{"compound": "tantalum oxide (TaO2)", "space_group": "Pbca, orthorhombic", "system": "at 300 K", "method": "r2SCAN", "median mean free path of heat-carrying phonons [nm]": 53, "median vg (heat carriers) [km/s]": 2.7, "median relaxation time of heat-carrying phonons [ps]": 17}
{"compound": "Cl2 Cu3 O4 Sr2", "space_group": "I4/mmm, tetragonal", "system": "at 600 K", "method": "r2SCAN", "median mean free path of heat-carrying phonons [nm]": 6.3, "median vg (heat carriers) [km/s]": 2.8, "median relaxation time of heat-carrying phonons [ps]": 2.5}
{"compound": "strontium vanadium nitride (Sr2VN3)", "space_group": "C2/c, monoclinic", "system": "at 300 K", "method": "r2SCAN", "median mean free path of heat-carrying phonons [nm]": 4.0, "median vg (heat carriers) [km/s]": 2.6, "median relaxation time of heat-carrying phonons [ps]": 2.1}
{"compound": "Mg2 P2 Se6", "space_group": "R-3, rhombohedral", "system": "at 600 K", "method": "r2SCAN+rVV10", "median mean free path of heat-carrying phonons [nm]": 24, "median vg (heat carriers) [km/s]": 2.4, "median relaxation time of heat-carrying phonons [ps]": 8.3}